DFT results

Ir2PtNiAl4 in P4mm, neutral Ni-on-Ir antisite defect (NiIr) (8-fold site), cell size N_atoms = 32; r2SCAN+rVV10; density of states within about 0.4 eV of the Fermi energy 0.296 states/eV per atom
Zr2Ti3RuN6 in C2/m, substitutional C impurity at the N site (CN) (site 1 of 2), 4.17% C doping; HSE06 (remark: doubtful: the cells may differ in a second way, such as a distortion that only some of them made, so their differences needn't come from the stated change); density of states within about 0.4 eV of the Fermi energy 0.267 states/eV per atom
HfPdCu in P4/mmm; PBEsol; a 3.346 Å; unit cell dimension c 8.360 Å; volumetric mass density 12.37 g/cc; average nearest-neighbor distance ⟨dNN⟩ 2.727 Å; mean separation ⟨d⟩ between palladium and its 10 closest neighbors 2.768 Å
Ta2Sn in I4/mmm; PBEsol; volume 18.6 Å^3/atom
YTaIr2Sb2(010) in Pmn21, 9.0 Å thin film; PBEsol; E_surf 1.42 J m-2
Zr2V3Ir in R-3m; PET-MAD-S 1.6 (machine-learned potential); heat of formation -0.41 eV atom⁻¹
RhNiAuIn in F-43m, neutral Ni-site vacancy (VNi), 32-atom cell, μi = μi(pure element); r2SCAN; formation energy E_f 0.03 eV
Nb2Ir2GaSb in I-42d; PBEsol; volume 18.7 Å^3/atom